{"formula": "Cd₂HfO₄", "sg": "C2/m", "case": "+1.5% (001) biaxial strain", "xc": "PET-MAD-S 1.6 (machine-learned potential)", "E(ε) − E(0) [meV per atom]": 2.596, "avg. in-plane stress (+ = tension) [GPa]": 2.034}
{"formula": "Sb₂Se₂Te", "sg": "R3m", "case": "uniaxial strain ε = -2.4% along [11̄00]", "xc": "rVV10", "E(ε) − E(0) [meV per atom]": 3.224, "tension-positive uniaxial stress [GPa]": -1.431}
{"formula": "YRuCu", "sg": "Imma", "case": "-2% (001) biaxial strain", "xc": "PET-OMat-S (machine-learned potential)", "E(ε) − E(0) [meV per atom]": 7.455, "avg. in-plane stress (+ = tension) [GPa]": -3.655}
{"formula": "AlB₂N₃", "sg": "Cm", "case": "uniaxial strain ε = -1% along [100]", "xc": "vdW-DF-cx", "E(ε) − E(0) [meV per atom]": 0.624, "tension-positive uniaxial stress [GPa]": -2.343}
{"formula": "AlScN₂", "sg": "C2/m", "case": "-3% (100) biaxial strain", "xc": "SevenNet-l3i5 (machine-learned potential)", "E(ε) − E(0) [meV per atom]": 29.71, "avg. in-plane stress (+ = tension) [GPa]": -16.39}
{"formula": "MgSiO3 post-perovskite", "sg": "Cmcm", "case": "-1% uniaxial strain along [010]", "xc": "SCAN+rVV10", "E(ε) − E(0) [meV per atom]": 1.171, "tension-positive uniaxial stress [GPa]": -4.263}
{"formula": "half-Heusler LiZnAs", "sg": "F4̄3m", "case": "uniaxial strain ε = +1% along [110]", "xc": "DFT-PBEsol", "E(ε) − E(0) [meV per atom]": 0.400, "tension-positive uniaxial stress [GPa]": 1.076}
{"formula": "SbNbO4", "sg": "Cmc21", "case": "+0.8% biaxial strain in the (001) plane", "xc": "DFT-PBEsol", "E(ε) − E(0) [meV per atom]": 1.188, "avg. in-plane stress (+ = tension) [GPa]": 1.712}
{"formula": "CdCN₂", "sg": "R3̄m", "case": "+3.6% [112̄0]/[11̄00] shear strain", "xc": "DFT-PBEsol", "E(ε) − E(0) [meV per atom]": 1.544, "σ_shear [GPa]": 1.047}
{"formula": "InGa₃Te₃Se", "sg": "P3m1", "case": "+0.75% (0001) biaxial strain", "xc": "PET-OMat-S+D3(BJ) (machine-learned potential)", "E(ε) − E(0) [meV per atom]": 0.865, "avg. in-plane stress (+ = tension) [GPa]": 0.610}
{"formula": "SiC", "sg": "P3m1", "case": "uniaxial strain ε = -3% along [112̄0]", "xc": "non-SCC DFTB (tight binding)", "E(ε) − E(0) [meV per atom]": 14.31, "tension-positive uniaxial stress [GPa]": -14.92}
{"formula": "CaS₃", "sg": "Aea2", "case": "-0.75% (001) biaxial strain", "xc": "DFT (LDA)", "E(ε) − E(0) [meV per atom]": 0.742, "avg. in-plane stress (+ = tension) [GPa]": -0.675}
{"formula": "half-Heusler ZrNiGe", "sg": "F-43m", "case": "+3% biaxial strain in the (001) plane, other dimensions held", "xc": "DFT-r2SCAN", "E(ε) − E(0) [meV per atom]": 30.40, "avg. in-plane stress (+ = tension) [GPa]": 9.153}
{"formula": "paramontroseite VO2", "sg": "Pnma", "case": "-1.2% biaxial strain in the (010) plane", "xc": "SevenNet-0 (machine-learned potential)", "remark": "doubtful: it relaxed to a cell whose proportions differ from the given one's by over 8%", "E(ε) − E(0) [meV per atom]": 1.578, "avg. in-plane stress (+ = tension) [GPa]": -1.910}
{"formula": "Al₃B₂As₅", "sg": "Imm2", "case": "-1.5% (100) biaxial strain", "xc": "DFT-PBEsol", "E(ε) − E(0) [meV per atom]": 5.858, "avg. in-plane stress (+ = tension) [GPa]": -3.380}
{"formula": "2H-WSe2", "sg": "P63/mmc", "case": "-1% uniaxial strain along [11-20]", "xc": "GFN1-xTB (tight binding)", "E(ε) − E(0) [meV per atom]": 1.073, "tension-positive uniaxial stress [GPa]": -1.860}
{"formula": "HfZr2S2Se4", "sg": "P3m1", "case": "-0.75% biaxial strain in the (0001) plane", "xc": "rev-vdW-DF2", "E(ε) − E(0) [meV per atom]": 1.272, "avg. in-plane stress (+ = tension) [GPa]": -1.136}
{"formula": "MgTe", "sg": "R3̄m", "case": "uniaxial strain ε = -1% along [112̄0]", "xc": "vdW-DF", "E(ε) − E(0) [meV per atom]": 0.320, "tension-positive uniaxial stress [GPa]": -0.321}
{"formula": "Ir₂AgAuSn₈", "sg": "I4/mmm", "case": "+2.25% [001]/[100] shear strain", "xc": "MACE-MPA-0 (machine-learned potential)", "E(ε) − E(0) [meV per atom]": 0.773, "σ_shear [GPa]": 0.457}
{"formula": "AlSb", "sg": "P63/mmc", "case": "+2% biaxial strain in the (0001) plane, other dimensions held", "xc": "DFT-PBEsol", "remark": "doubtful", "E(ε) − E(0) [meV per atom]": 8.032}
{"formula": "GaAl₄N₂P₃", "sg": "I4̄m2", "case": "+1.6% biaxial strain parallel to (001), zero out-of-plane strain", "xc": "DFT-PBEsol", "E(ε) − E(0) [meV per atom]": 6.596, "avg. in-plane stress (+ = tension) [GPa]": 4.093}
{"formula": "TeS₂", "sg": "C2", "case": "+3.6% (100) biaxial strain", "xc": "PET-OMAD-S+D3(BJ) (machine-learned potential)", "remark": "doubtful: it relaxed to a cell whose proportions differ from the given one's by over 8%", "E(ε) − E(0) [meV per atom]": 11.10, "avg. in-plane stress (+ = tension) [GPa]": 1.704}
{"formula": "α-AgGaO₂", "sg": "R3̄m", "case": "-3% biaxial strain parallel to (0001), zero out-of-plane strain", "xc": "vdW-DF-C09", "E(ε) − E(0) [meV per atom]": 24.18, "avg. in-plane stress (+ = tension) [GPa]": -11.44}
{"formula": "CuPN₂", "sg": "I4̄2d", "case": "-2.4% (110) biaxial strain", "xc": "PET-OMat-S+D3(BJ) (machine-learned potential)", "E(ε) − E(0) [meV per atom]": 14.51, "avg. in-plane stress (+ = tension) [GPa]": -10.35}